When orthorhombic perovskite ScAlO3 is calculated with N12, the ΔHf is -3.2 eV per atom.

When Au2Si (space group Fm-3m, No. 225) is calculated with GGA-PBEsol, the ΔHf is 0.0 eV per atom.

When KGeP (space group P3m1, No. 156) is calculated with PET-OMat-S+D3(BJ) (machine-learned potential), the ΔHf is -0.3 eV per atom.

When Cu4SnPbSe6 (space group Cm) is calculated with LDA (remark: doubtful: it includes the strain energy of another functional's geometry), the ΔHf is -0.2 eV per atom.

When TiPtAu2 (space group P4/mmm, No. 123) is calculated with LAK (remark: doubtful: it relaxed to a cell whose proportions differ from the given one's by over 8%), the ΔHf is -0.3 eV per atom.

When ZrGaSi2 (space group I4/mmm, No. 139) is calculated with GGA-PBEsol, the ΔHf is -0.4 eV per atom.

When WMo3 (space group Cmmm) is calculated with rev-vdW-DF2, the ΔHf is 0.0 eV per atom.

We ran r²SCAN on Rb2SrCdCl6 (space group Fm-3m, No. 225) and found that its ΔHf is -2.2 eV per atom.